{"compound": "amorphous SiO2 surface with 4.1 OH groups per nm²", "system": "band of the O-H stretch of hydrogen-bonded OH bonded to Si (the 3rd highest in wavenumber of 3 such; one mode per cell) at the reacting site after the step O-H* + SiMe3(NEt2) → O-SiMe2(NEt2)* + CH4, 1.5 nm² per periodic cell", "method": "DFT-PBEsol", "remark": "not checked against measurements; one small patch, and a learned potential made the glass; the product may have lower forms", "IR intensity per cell with the field normal to the surface [km/mol]": 430}
{"compound": "clean, 2×1-reconstructed (001) face of silicon", "system": "band of the wag of GeH2 bonded to Ge (mixed with the rock of GeH2 bonded to Ge; the lower in wavenumber of 2 such; one mode per cell) at the reacting site after the step Ge2H6(g) → Ge2H5* + H* (at the two atoms of one dimer (bare Si and bare Ge)), 2.4 nm² per periodic cell", "method": "r²SCAN+rVV10", "remark": "not checked against measurements; the product may have lower forms", "IR intensity per cell with the field normal to the surface [km/mol]": 16}